HSE gives ordered Mg0.5Zn0.5Pd (Fm-3m, #225) (remark: doubtful: the k-mesh, or the interpolation on it, may be too coarse) an electronic density of states near the Fermi level (within about 0.4 eV) of 0.285 states/eV per atom. HISS gives MnFe5Al4 (P4/mmm, #123) (remark: doubtful: it relaxed to a cell whose proportions differ from the given one's by over 8%) an average volume per atom of 13.9 Å³ per atom. HSE gives Ba2CoZnN2 (Pmmm) a formation energy per atom of -0.33 eV atom⁻¹. HSE06+BSE gives Ruddlesden-Popper Ba2SnO4 (I4/mmm) (+4.5% shear strain between [110] and [001]) a n(589 nm) with excitonic effects of 2.135. G0W0+BSE predicts that 4H-silicon carbide (P6_3mc, #186) (shear strain of +1.5% between the [1-100] and [11-20] directions) has a n(589 nm) with excitonic effects of 2.683. Measurements on unstrained SiC (4H, P63mc) find a refractive index of 2.6. r2SCAN+D4 predicts that Be2Zn3S5 (R3m, #160) (in the unit cell of Be2Zn3Se5) has a me* of 0.24 m_e. GGA-PBEsol predicts that Zn2STe (I-42d) has a me* of 0.12 m_e. HSE predicts that RaVF6 (R-3m, #166) has a magnetization M of 0.12 μB/atom. GGA-PBEsol predicts that Mn2OsSi (F-43m, #216) has a magnetization M of 0.51 μB/atom. r2SCAN+D3(BJ) predicts that Po3AsP (P2/c, #13) ((100) plane strained biaxially by +1.5%) has a lattice constant a of 10.04 Å, a b of 8.330 Å, a unit-cell edge length c of 7.190 Å, a crystallographic density Dx of 8.099 g cm⁻³, a mean distance to the closest neighbouring atom of 2.787 Å and a shortest P–neighbor distance in the first coordination shell of 2.704 Å. WC gives ZrFe2Sn (Fm-3m, #225) (remark: without LO-TO splitting) a highest optical phonon frequency at Γ of 242 cm⁻¹. WC gives VRh (P4/mmm, #123) (under 6 GPa) an electronic density of states near the Fermi level (within about 0.2 eV) of 1.070 states/eV per atom and an avg. Fermi velocity vF of 4.462 10⁵ m/s. r²SCAN gives CaNaAuGeS4 (C2) (-4.5% biaxial strain in the (010) plane, other dimensions held) a calculated band gap Eg of 1.84 eV. r²SCAN predicts that HgSc4P4Te (R3m, #160) (in the unit cell of HgIn4P4Te) has a calculated band gap Eg of 0.43 eV. r²SCAN gives NiPd5In4 (C2/m) a K0 of 113 GPa. r2SCAN+D3(BJ) gives CuZnTe2 (P3m1, #156) (remark: doubtful: it includes the strain energy of another functional's geometry) a formation energy per atom of -0.25 eV atom⁻¹.